LDA gives NbWMo2C2Si2 (P3m1) (superlattice, 1/1 stacking) (remark: doubtful: it includes the strain energy of another functional's geometry) a formation energy of -0.17 eV per atom. WC predicts that HfMoN2 (P-6m2) (remark: doubtful: it includes the strain energy of another functional's geometry) has a formation energy of -1.09 eV per atom. MACE-MPA-0 (machine-learned potential) predicts that AlBNAs (P3m1) has a formation energy of -0.59 eV per atom. PET-OMAD-S (machine-learned potential) gives Zn4S2TeSe (I-42m) a formation energy of -0.65 eV per atom. PBEsol predicts that NiSn (P63/mmc) has a formation energy of -0.30 eV per atom. In the lab, NiSn (phase not stated) shows a formation enthalpy of -62.7 kJ/mol (298 K). PBE predicts that TaNbAsP (Pmm2) (superlattice, 1/1 stacking) has a formation energy of -0.80 eV per atom. PBE predicts that MgZnSn2Se4 (Pm) (superlattice, 2/2 stacking) (remark: doubtful: it includes the strain energy of another functional's geometry) has a formation energy of -0.56 eV per atom. revTPSS gives RbCaYTe3 (Cmcm) (remark: doubtful: it includes the strain energy of another functional's geometry) a formation energy of -1.38 eV per atom. PW91 predicts that Ga2Al2SiCO2 (P3m1) (2 + 2 superlattice) (remark: doubtful: it includes the strain energy of another functional's geometry) has a formation energy of -0.60 eV per atom. r²SCAN gives Na4SiGeO6 (Cm) (1 + 1 superlattice) (remark: doubtful: it includes the strain energy of another functional's geometry) a formation energy of -2.28 eV per atom. PBE predicts that MoRu2Co (P-6m2) has a formation energy of 0.13 eV per atom. PBEsol predicts that Pb4C2SiGe (Pm) (superlattice, 1/1 stacking) has a formation energy of 1.05 eV per atom.